| Formula | Space group | Case | Theory | Remark | Heat of formation [eV per atom] |
|---|---|---|---|---|---|
| AlGa2AsTeS2 | #8 | - | r²SCAN | - | -0.63 |
| AlGa2AsSe3 | #8 | - | PET-OMAD-S (machine-learned potential) | - | -0.55 |
| TaZr4N4 | #87 | - | LDA | doubtful: it includes the strain energy of another functional's geometry | -1.89 |
| PdCo6 | #166 | - | PET-OMat-S (machine-learned potential) | - | 0.07 |
| Mg2LaZn2 | I4/mmm | - | PBEsol | - | -0.21 |
| CoPt3Ni3 | R3m | - | LDA | doubtful: it includes the strain energy of another functional's geometry | 0.05 |
| NiAs-type scandium monotelluride | - | - | r²SCAN | - | -1.36 |
| Au2IrMg3 | #123 | - | MS0 | doubtful: it includes the strain energy of another functional's geometry | -0.55 |
| Ti3Sn | I4/mmm | - | HSE06 | doubtful: it includes the strain energy of another functional's geometry | -0.31 |
| magnesium zirconate | #148 | - | MACE-MPA-0 (machine-learned potential) | - | -3.21 |
| Pt3TeSe5 | #146 | two-dimensional crystal, layer count 1 | r2SCAN+D3(BJ) | - | -0.32 |
| GaRhLa | #129 | - | PBEsol | - | -0.77 |
| BaMg3 | P63/mmc | - | r²SCAN | doubtful: it includes the strain energy of another functional's geometry | 0.04 |
| CdZn4Se4Te | Imm2 | - | PBEsol | - | -0.58 |
| In3BP4 | Pmm2 | - | AM05 | doubtful: it includes the strain energy of another functional's geometry | -0.06 |
| Nb2PtAl3 | P63/mmc | - | PBEsol | - | -0.69 |